| Formula | Symmetry | Case | Functional | Remark | Result |
|---|---|---|---|---|---|
| clean monoclinic HfO₂(001) slab | - | surface Hf atom (bonded to 5 O, and to O of the adsorbate; 0.9 Å below the adsorbate-free surface's top heavy atom) beside reacted acetic acid (split into C2H3O (on Hf and O) and OH (on Hf)), 0.95 nm⁻² coverage | r²SCAN ΔSCF on r²SCAN+rVV10 geometries | its lab check passed, but had no case like this; the surface is metastable, as it has a lower form; other products may be lower; less sure for a transition metal in a compound | Hf 4f7/2 binding energy shift relative to the substrate peak -0.11 eV; Hf 4f7/2 initial-state shift vs. the substrate line -0.31 eV; final-state contribution to the Hf 4f7/2 core-level shift relative to the substrate peak 0.20 eV |
| the aqueous conversion of [SbF4(H2O)]⁻ (distorted square pyramidal, singlet) to [SbF4]⁻ (seesaw, singlet) | - | balanced by liquid water | PBE0-D3(BJ)/SMD//B3LYP-D4 with no outer waters | not checked against measurements | standard Gibbs energy difference (products − reactants) at 25 °C -16.1 kJ mol⁻¹ |
| surface dissociation step SiH₂F* + * → SiHF* + H* on Ni/Si-terminated NiSi(111) | - | - | harmonic transition-state theory on optB88-vdW//rev-vdW-DF2 | the same calculation in rev-vdW-DF2 missed its lab check on barriers | decadic logarithm of the forward rate coefficient in s⁻¹ at 200 °C 7.2; decadic logarithm of the forward rate coefficient in s⁻¹ at 300 °C 8.1; decadic logarithm of the forward rate coefficient in s⁻¹ at 400 °C 8.8; log10 of the reverse rate coefficient in s⁻¹ per surface site at 300 °C, for unit coverages of the reacting species 4.4 |
| HfO₂ + 6.25 at.% Sc (cation basis), orthorhombic Pbca, antipolar, with 1.56% of O sites empty to balance the dopant charge | - | ε_xx = ε_yy = -3% referred to the polar phase's (001) plane, this phase's own lowest-energy orientation, one SQS realization, Hf₃₀Sc₂O₆₃ | r²SCAN+rVV10 | - | volume per cation 32.45 Å^3; mean in-plane stress (tensile positive) -4.4 GPa |
| Bi_5 cluster on Si(111):H with each top-layer Si atom bonded to one H | - | lowest-energy structure found, unreacted with the surface | DFT (PBEsol) | the same calculation in r2SCAN+rVV10 missed its lab check; rests on an intact structure that is metastable against reacting with the surface | per-atom dissociation energy of the supported cluster into isolated adatoms 2.16 eV; adatom detachment energy (one atom, final state an isolated adatom) 1.63 eV |
| GaN (gallium nitride) | P6₃mc, no. 186 | O substituting for N at the I1 intrinsic stacking fault on (0001), charge state +1 | r2SCAN meta-GGA | - | QTAIM charge of O in the site adjacent to the fault plane -1.34 e; nearest-neighbour distance of O at the site closest to the fault plane 2.028 angstrom; Q_Bader(O), far from the fault -1.35 e; shortest bond length of O in the bulk-like region away from the fault 2.028 angstrom |
| amorphous phase of In-Ga-Zn-O with 1:1:4 cation stoichiometry | - | O atom (bonded to 1 Ga and 2 Zn; 2.96 Å from the defect) at an O vacancy holding one H (charge -1; as H on metal; the missing O was bonded to 1 Ga and 2 Zn; nearest metals Zn at 1.6 Å, Zn at 1.7 Å, Zn at 2.1 Å, Zn at 2.2 Å and Zn at 3.3 Å) | LAK on r²SCAN geometries | such values missed their lab check; a learned potential made the glass; it may ionize in a larger cell; metals trap two of the electrons, and in HSE06 such forms are almost never as stable as charge +1; includes a lasting rearrangement of the glass | C_Q (e²qQ/h) of ¹⁷O 4.17 MHz |
| low-density amorphous InGaZnO₄ (4.75 g/cm³) | - | O atom (neighbours Ga at 1.85 Å (which has 5 O), Ga at 1.90 Å (5 O), Ga at 1.91 Å (5 O)), quenched, defect-free, sample ID 5 | r2SCAN meta-GGA | not checked against measurements; a learned potential made the glass | O 1s binding energy shift without final-state effects, relative to the O average in the defect-free film -0.30 eV |
| Ru(0001), with a quarter layer of O in hcp hollows (2×2) | - | Cl atom (bonded to 3 Ru of the surface) of the adsorbed product of the step TiCl4 → TiCl3* + Cl*, coverage 0.99 per nm² | PBEsol ΔSCF on r²SCAN+rVV10 geometries | not checked against measurements; the product may have lower forms | ΔBE(Cl 2p3/2) vs. Cl bonded to Ti in TiCl₄(g) (adsorbate-free surface work function Φ added) -2.00 eV |
| initially unpassivated TiN(100) with chlorine adsorbed to an areal density of 1.4 atoms/nm² | - | removal of one surface atom as TiCl(g), 0.71 nm² surface cell | r²SCAN+rVV10 | not checked against measurements; an upper bound | lowest-energy removal cost among the sites examined, any ligands taken off the surface 7.82 eV |
| GaN in the flat-layer P6_3/mmc-type hexagonal structure (planarity imposed), with Ca on 16.7% and Hf on 16.7% of cation sites | - | fully relaxed, single Ga₃₂Ca₈Hf₈N₄₈ SQS | r²SCAN+rVV10 | - | mean q_B(Ga) 1.65 e; mean q_B(Ca) 1.43 e; mean q_B(Hf) 2.36 e; mean q_B(N) -1.73 e |
| wurtzite GaN with Dy on 8.33% of the cation sites | - | stress-free, one quasi-random Ga44Dy4N48 cell, lowest unconstrained path found for polarization reversal in 48 formula units | r²SCAN+rVV10 | 4f levels left out | V_TS per cation 24.16 Å^3; transition-state c/a ratio 1.643; calculated VBM–CBM gap (at the transition state) 2.13 eV |
| single Sr adatom on free-standing monolayer h-BN containing a B monovacancy with its 3 edge atoms substituted by O | - | - | HSE06+rVV10 on r²SCAN+rVV10 geometries | not checked against measurements | ΔE‡ for passage through the sheet, relative to the landing site 4.15 eV |
| CoH(PF₃)₂ on Co(0001) | - | - | rev-vdW-DF2 | this method missed its lab check; some starts fell apart, so it may be short-lived | E_form using solid Co and HF, PH₃ and H₂ gases as references -4.74 eV |
| amorphous SiO₂ film surface with an areal OH density of 4.1/nm² | - | (1-ethyl-1,4-cyclohexadiene)(ethylbenzene)ruthenium adsorbed on a full inhibitor layer of (dimethylamino)trimethylsilane (bound by SiMe3(NMe2) + H* → SiC3H9* + C2H7N; 2.8 per nm²), less one molecule per cell,, 10 Pa gas pressure, 1.45 nm² cell | transition-state theory on optB88-vdW//r²SCAN+rVV10 | not checked against measurements; one patch of a glass that a learned potential made; the slab has a lower form; with estimated vibrations | log10 of the equilibrium fractional coverage by the intact molecule at 250 °C, ignoring reactions -5.0 |
| WSi₂ (tungsten disilicide) | I4/mmm, no. 139 | Mg incorporated on the W sublattice (MgW) | r2SCAN meta-GGA | - | partial charge on magnesium from Bader analysis 1.63 e; local magnetic moment on Mg 0.0 Bohr magnetons; V_rel 5.6 Å^3; d_min(Mg-Si) 2.65 angstrom; d_min(Mg-W) 3.19 angstrom |
| GaAs | F-43m | Si on Ga's site at the extrinsic stacking fault on (111), charge +1 | HSE06 on r²SCAN geometries (VASP) | not checked against measurements; uncertain by about 0.005 eV from the potential step across the fault | dopant segregation energy at the site closest to the fault plane, taken from the side of the polar fault with the lower dopant energy, negative values meaning segregation is favored -0.014 eV |
| monoclinic ZrO₂(-111), hydroxylated (4.5 bridging OH per nm²) | - | tricarbonyl(trimethylenemethane)ruthenium adsorbed on a full inhibitor layer of butanethiol (bound by BuSH + OH* → C4H9S* + H2O; 3.0 per nm²), less one molecule per cell,, 1.33 nm² supercell | HSE06-D3(BJ)//r²SCAN+rVV10 | not checked against measurements | adsorption energy of the intact molecule, negative when bound -1.04 eV |
| Pt_1 on Mo(110) | - | - | DFT (PBEsol) | the same calculation in r2SCAN+rVV10 missed its lab check on metal adatoms | E_ads (vs. isolated atom, negative = bound) -6.913 eV |
| dipolar dissociation (DD) channel e + VH₃ → H⁻ + [VH₂]⁺ + e (gas phase, rearranged cation) | - | - | ωB97M-V//ωB97X-D3(BJ) | not checked against measurements | E_th (thermochemical, 0 K) 8.26 eV |
| gas-phase dissociation In(EtCp)Me2 → InMe2 + EtCp | - | - | PBE0-D3(BJ)//ωB97X-D3(BJ) | not checked against measurements | ΔE_diss(0 K) 2.47 eV |
| BO + F⁻ channel of DEA to gaseous BOF | - | - | ωB97M-V//ωB97X-D3(BJ) | not checked against measurements | E_th (thermochemical, 0 K) 3.65 eV |
| an isolated pair of neutral Pd and Bi atoms | - | lowest electronic state found, relative to the separate atoms | scalar-relativistic CCSD(T) | not checked against measurements | interatomic potential at 0.8 Å 831.5 eV; interatomic potential at 0.9 Å 514.2 eV; interatomic potential at 1 Å 327.0 eV; interatomic potential at 1.1 Å 212.4 eV |
| elementary step AlHCl* + * → AlH* + Cl* on Cu(111) | - | - | r²SCAN+rVV10//rev-vdW-DF2 | the same calculation in rev-vdW-DF2 missed its lab check | forward activation barrier from the adsorbed reactant 0.48 eV |
| an 8-layer stack of BN in Ab Bc Ca Ab Bc Ca Ab Bc stacking | - | sites lettered from the bottom, anions in capitals | optB86b-vdW | not checked against measurements | separation of the closest atomic planes of layers 7 and 8 (numbered bottom to top) 3.258 angstrom |
| CH₃CHO/RuAl(100) (Al-terminated) | - | - | optB88-vdW//rev-vdW-DF2 | the same calculation in rev-vdW-DF2 missed its lab check | E_ads (negative if bound) -1.81 eV; reaction energy to form it from the gases CH₄, H₂O and H₂ 0.68 eV |
| a-InZnO (In:Zn = 1:5) | - | O atom (bonded to 1 In and 3 Zn; 2.85 Å from the defect) at interstitial H (charge -1; as H on metal; nearest metals Zn at 1.6 Å, Zn at 1.9 Å, Zn at 2.4 Å, Zn at 2.4 Å and Zn at 2.9 Å) | HSE06 on r²SCAN geometries | such values missed their lab check; a learned potential made the glass; usually not the lowest form at this charge | C_Q (e²qQ/h) of ¹⁷O -2.82 MHz |
| amorphous phase of In-Ga-Zn-O with 3:1:1 cation stoichiometry | - | O atom (neighbours Ga at 1.85 Å (which has 3 O), In at 2.26 Å (6 O), In at 2.35 Å (6 O), In at 2.51 Å (7 O); 3.23 Å from the defect) at an O vacancy (charge +1; the missing O was bonded to 3 In and 1 Ga; nearest metals In at 1.9 Å, Ga at 2.0 Å, In at 2.7 Å, In at 2.7 Å and In at 3.6 Å) | HSE06 on r²SCAN geometries | not checked against measurements; a learned potential made the glass; this form is never the stable one in HSE06 | isotropic ¹⁷O hyperfine constant a_iso -23.2 MHz; principal value of A(¹⁷O) with the smallest magnitude -15.1 MHz; intermediate-magnitude principal component of the oxygen-17 hyperfine interaction -15.2 MHz; principal ¹⁷O hyperfine coupling constant of largest magnitude -39.3 MHz |
| Hf (hafnium) | P6₃/mmc, no. 194 | vacancy-mediated migration of Cu, Hf-site substitutional–vacancy pair, vacancy also on the Hf site | RPBE on r²SCAN geometries | not checked against measurements | in-plane migration barrier, (001) plane 0.65 eV; upper bound on the migration barrier for three-dimensional diffusion 0.82 eV; energy of the highest solute–vacancy exchange transition state above the lowest-energy solute–vacancy pair 0.65 eV; impurity–vacancy binding energy (positive if attractive) 0.03 eV |
| polar orthorhombic (Pca21) Hf₀.₅Zr₀.₅O₂ with Gd on 6.25% of the cation sites and compensating vacancies on 1.56% of the O sites | - | biaxially strained (0%) (001) film, one Hf₁₅Zr₁₅Gd₂O₆₃ special quasi-random supercell, monodomain state, direction 1 the long axis and direction 3 the polar axis, with P measured from fluorite | DFT (PBEsol) | not checked against measurements | elastic stiffness constant C11 357 GPa; elastic stiffness constant C22 367 GPa; elastic stiffness constant C33 362 GPa; elastic stiffness constant C23 124 GPa; elastic stiffness constant C13 115 GPa; elastic stiffness constant C12 145 GPa |
| AlMe2Cl adsorbed on bare α-Al2O3(1-102) | - | molecular adsorption, coverage 0.82 nm⁻² | HSE06-D3//r²SCAN+rVV10 | not checked against measurements; counts from the monomer, though the vapour can be largely dimers | adsorption energy E_ads (negative = exothermic) -3.26 eV |
| *Ta(NH₂)F₅ + *H → *Ta(NH₂)F₄ + *HF step over N-terminated ε-phase TaN(10-11) | - | - | harmonic transition-state theory on rev-vdW-DF2 | this method missed its lab check on barriers; a bond is so stretched that an adsorbate may be little more than its pieces; freeing the products takes more than this barrier; the barrier may be far too high, as the path may not begin at the reactant's lowest pose; the path may not begin at the reactant's pose; only an estimate, as no saddle converged; a reactant or product has no intact minimum | log10 of the site-normalized forward rate constant in s⁻¹ at unit coverages, 200 °C -3.1; log10 of the site-normalized forward rate constant in s⁻¹ at unit coverages, 300 °C -0.3; log10 of the site-normalized forward rate constant in s⁻¹ at unit coverages, 400 °C 1.7 |